Zr2Si (space group I4/mcm) (-1.6% equibiaxial strain in (001)) was studied in DFT-r2SCAN, where its strain normal to the (001) plane equals 1.015 %.

fluorite-type Al2Cu was studied in DFT-r2SCAN (remark: without LO-TO splitting), where its highest zone-center phonon equals 288 cm⁻¹.

Within DFT-PBEsol, BeZn3Te4 (space group R3m) is found to have a lowest optical phonon at the zone centre (negative if imaginary) of 35.76 cm⁻¹, a mean electronic relative permittivity of 8.608, a long-wavelength refractive index (mean over directions) of 2.934 and a birefringence (extraordinary less ordinary index) of 0.011.

HfAuAl (space group P-6m2) was studied in DFT (LDA), where its formation energy equals -0.61 eV per atom.

Mo2SeTe3 (space group Pm) (+1.5% uniaxial strain parallel to [100]) was studied in DFT (LDA), where its volume equals 23.3 Å³ per atom.

Experiment gives AlAs (F-43m) a shear modulus of 42.4 GPa and a Young's modulus of 116 GPa. Experiment gives AlAs (zincblende, F-43m) a Poisson's ratio of 0.3. Within DFT-PBEsol, B8 AlAs is found to have a density of states within about 0.2 eV of the Fermi level of 0.208 states/eV per atom, a mean Fermi velocity of 6.649 10⁵ m/s, a shear modulus (Hill average) of 36.49 GPa, a Young's modulus (Hill average) of 96.49 GPa, an energy relative to the zinc blende structure of 172.4 meV/atom and a Poisson's ratio (Hill average) of 0.322.

Within SOGGA, ScTiFe2Re2 (space group Imm2) is found to have a volume of 14.5 Å³ per atom.

CsBrF2 (space group R-3m) was studied in DFT-PBEsol, where its elastic Debye temperature equals 151.7 K.

Within DFT-PBEsol, ZrIr2Zn (space group P4/mmm) is found to have a volume of 15.2 Å³ per atom.

Within HSE06+D3(BJ), HfSn2S6 (space group R-3) (at 1.5 GPa) is found to have a calculated band gap of 1.24 eV.

Within v2-sregTM, SrCaNBr (space group P63mc) (remark: doubtful) is found to have a hole mass (harmonic mean over directions) of 2.974 m_e.

HgCd3Se2Te2 (space group Amm2) was studied in DFT-r2SCAN (remark: without LO-TO splitting), where its highest zone-center phonon equals 166 cm⁻¹.